{"compound": "hydroxylated β-Ga2O3(010) with 5.8 terminal and 5.8 bridging OH/nm²", "system": "reaction O-SnMe(NMe2)2* + H2O → O-SnMe(NMe2)(OH)* + HNMe2 (co-reactant's ligand exchange; following O-H* + SnMe(NMe2)3 → O-SnMe(NMe2)2* + HNMe2; the grafted Sn is bonded to one O and one OH of the surface), 1.37 nm² cell", "method": "rev-vdW-DF2//r2SCAN+rVV10", "remark": "not checked against measurements", "adsorption energy prior to reaction, negative for binding [eV]": -0.69, "net reaction energy including product desorption, from separated reactants to separated products [eV]": -0.82, "overall reaction energy at the best site found, separated reactants to separated products [eV]": -0.90, "ΔE_rxn from the separated reactants to the adsorbed products, prior to desorption [eV]": -0.59}
{"compound": "SiO2 α-quartz (0001) with 9.7 geminal Si–OH per nm², following replacement of 6.3 OH per nm² with F", "system": "one impact of a neutral 50 eV Ar atom, incident along the normal, aimed at a point 0.1 Å from the highest Si atom, on a line that passes 1.10 Å from F 0.1 Å above the top and 1.50 Å from O 0.4 Å below the top, slab at 0 K, depths below the host's highest atom, negative above it", "method": "r2SCAN molecular dynamics", "remark": "one trajectory, not a mean", "projectile kinetic energy Ek at time 0.8 fs [eV]": 50.02, "projectile kinetic energy Ek at time 5 fs [eV]": 49.87, "projectile kinetic energy Ek at time 9.2 fs [eV]": 48.39, "projectile kinetic energy Ek at time 13.6 fs [eV]": 40.58, "projectile kinetic energy Ek at time 18.6 fs [eV]": 25.73, "projectile kinetic energy Ek at time 22.2 fs [eV]": 12.58}
{"compound": "NH3(ads) → NH2(ads) + H(ads) on Me-amd-precovered (2.5 nm⁻²) Rh(111)", "system": "1.57 nm² cell, Me-amd: N,N'-dimethylacetamidinate", "method": "rev-vdW-DF2", "remark": "not checked against measurements", "ΔE of reaction with adsorbates at infinite separation [eV]": -0.02}
{"compound": "zinc-blende CdTe", "space_group": "F-43m", "system": "Cr on Cd's site", "method": "HSE06", "shortest Cr–Te separation, defect charge +1 [Å]": 2.68, "Cr displacement from the ideal lattice site, charge state +1 [Å]": 0.06, "shortest Cr–Te separation, defect charge 0 [Å]": 2.72, "Cr displacement from the ideal lattice site, charge state 0 [Å]": 0.03, "shortest Cr–Te separation, defect charge -1 [Å]": 2.76, "Cr displacement from the ideal lattice site, charge state -1 [Å]": 0.05}
{"compound": "Al7BN8", "space_group": "Cm", "system": "interstitial Ni, an ordered alloy, in the growth that favours it most, with chemical potentials relative to the elements of 0 eV for Ni", "method": "r2SCAN with HSE06 band edges", "remark": "a lower state may be missing; not checked against measurements", "charge-state +2 formation energy (EF at the VB maximum) [eV]": -0.57, "charge-state +1 formation energy (EF at the VB maximum) [eV]": 0.05, "charge-state 0 formation energy (EF at the VB maximum) [eV]": 2.26, "charge-state -1 formation energy (EF at the VB maximum) [eV]": 7.12, "charge-state -2 formation energy (EF at the VB maximum) [eV]": 11.99, "charge-state -3 formation energy (EF at the VB maximum) [eV]": 17.48}
{"compound": "amorphous In-Ga-Zn-O (In:Ga:Zn = 1:4:1)", "system": "O atom (bonded to 3 Ga; 3.66 Å from the defect) at interstitial H (charge +1; as a hydroxyl; nearest metals Ga at 2.4 Å, Ga at 2.4 Å, Ga at 2.8 Å, Zn at 2.9 Å and Ga at 3.0 Å)", "method": "r2SCAN", "remark": "not checked against measurements; a learned potential made the glass; without the cell's charged background, about 0.2 eV higher per unit of positive charge; with the core hole its sign may differ", "O 1s XPS binding energy shift (initial-state approximation) referenced to the mean of all O sites in the defect-free film [eV]": 0.21, "initial-state ΔBE(O 1s) vs. the same atom without the defect [eV]": 0.16}
{"compound": "amorphous In-Ga-Zn-O (In:Ga:Zn = 4:2:3)", "system": "In atom (with a share of the trapped electrons; neighbours O at 2.10, 2.22, 2.24, 2.37 and 2.45 Å; nearest metal In at 2.82 Å; 2.13 Å from the defect) at an O vacancy holding one H (charge -1; as H on metal; the missing O was bonded to 2 In and 2 Zn; nearest metals In at 1.7 Å, In at 2.1 Å, Zn at 2.3 Å, Zn at 2.3 Å and In at 3.2 Å)", "method": "r2SCAN", "remark": "not checked against measurements; a learned potential made the glass; metals trap two of the electrons, and in HSE06 such forms are almost never as stable as charge +1; without the cell's charged background, about 0.2 eV higher per unit of positive charge; with the core hole its sign may differ", "In 1s XPS binding energy shift (initial-state approximation) referenced to the mean of all In sites in the defect-free film [eV]": 0.27, "initial-state ΔBE(In 1s) vs. the same atom without the defect [eV]": 0.13}
{"compound": "gaseous IrO4", "system": "name: iridium tetroxide", "method": "binary-encounter-Bethe (BEB) theory on G0W0 levels//ωB97X-D3(BJ)", "remark": "not checked against measurements", "k_ion (Maxwellian electrons, kBT = 2 eV) [m³/s]": 9.7e-17, "k_ion (Maxwellian electrons, kBT = 3 eV) [m³/s]": 1.1e-15, "k_ion (Maxwellian electrons, kBT = 5 eV) [m³/s]": 8.8e-15, "k_ion (Maxwellian electrons, kBT = 10 eV) [m³/s]": 5.6e-14}
{"compound": "Ag diffusion along the Σ3 (111)[1-10] symmetric tilt grain boundary in bcc Mo", "method": "RPBE", "remark": "the same calculation in r2SCAN missed its lab check", "ΔE_seg (reference: most stable solute site in bulk Mo, negative = segregation favored) [eV]": -1.21}
{"compound": "amorphous oxide of In and Zn in the atomic ratio 2:1", "system": "O atom (bonded to 1 In and 3 Zn; to 2 In and 2 Zn without the defect; 2.72 Å from the defect) at an O vacancy holding two H (charge +2; as one H on metal and a hydroxyl; the missing O was bonded to 1 In and 2 Zn; nearest metals Zn at 1.7 Å, In at 2.1 Å, Zn at 2.5 Å, In at 3.4 Å and In at 3.5 Å)", "method": "r2SCAN", "remark": "such values missed their lab check; a learned potential made the glass", "¹⁷O quadrupolar coupling constant C_Q [MHz]": -2.03, "asymmetry parameter η of the electric field gradient tensor": 0.56}
{"compound": "N_O with added H near the a-Al2O3/a-InGaZnO4 interface", "system": "2.7 Å into the amorphous Al2O3 from interface 1", "method": "HSE06", "remark": "one site in one model; the passivant doesn't stay bonded at the defect; this method missed its lab check", "isotropic 14N hyperfine splitting constant of the atom bearing the most spin density, in the +3 charge state [MHz]": 30.4}
{"compound": "otherwise H-terminated Si(110)", "system": "band of the Ge-H stretch of GeH bonded to Ge and two Si (one mode per cell) at the reacting site before the step CH3* + H* → CH4(g) (at two bonded surface atoms (Ge-CH3 and Ge-H)), 1.3 nm² cell", "method": "r2SCAN+rVV10", "ν̃_harm [cm-1]": 2058, "ν_anh (Morse estimate) [cm-1]": 1977, "harmonic wavenumber after deuteration (H → D) [cm-1]": 1465}
{"compound": "InF3(01-12) surface", "system": "ligand transfer F* + AlCl(CH3)2 → Cl* + AlF(CH3)2, which hands Cl to a top In atom (originally bonded to 6 F; already with 1 Cl in place of as many F), 1.17 nm² cell", "method": "transition-state theory on HSE06-D3(BJ)//r2SCAN+rVV10", "remark": "r2SCAN+rVV10 missed its lab check on barriers; a barrierless path may exist; a higher saddle may lie on the way; a lower path may exist; other bonds change too; the barrier may be largely the molecule's release from another site; the products lie above the transition state", "log10 of the surface reaction rate constant in s⁻¹ at 150 °C, from the adsorbed state": -3.7, "log10 of the surface reaction rate constant in s⁻¹ at 250 °C, from the adsorbed state": -0.6, "log10 of the surface reaction rate constant in s⁻¹ at 350 °C, from the adsorbed state": 1.5}
{"compound": "bare Cu2O(111) surface", "system": "reaction CuCl(PMe3)* + PMe3(g) → CuCl(PMe3)2* at a top Cu atom (originally bonded to 1 O), 1.24 nm² cell", "method": "r2SCAN+rVV10", "remark": "not checked against measurements; a state may be metastable; its electronic state is in doubt", "ΔE of ligand uptake [eV]": -1.53}
{"compound": "Ga in place of one N atom 4.8 Å below the N-terminated ε-TaN(10-11) surface", "method": "rev-vdW-DF2", "remark": "this method missed its lab check on pure metals", "defect formation energy of substitutional Ga at N site, μ_Ga from GaH3(g) − 3/2 H2, μ_N from NH3(g) − 3/2 H2 [eV]": 5.67}
{"compound": "NH3(ads) → NH2(ads) + H(ads) on Me-amd-precovered (2.5 nm⁻²) Ir(111)", "system": "1.61 nm² cell, Me-amd: N,N'-dimethylacetamidinate", "method": "harmonic transition-state theory on RPBE//rev-vdW-DF2", "remark": "any barrier to entering the layer is left out", "log10 of the reactive sticking probability at 300 °C, assuming no blocking by the layer": -10.2}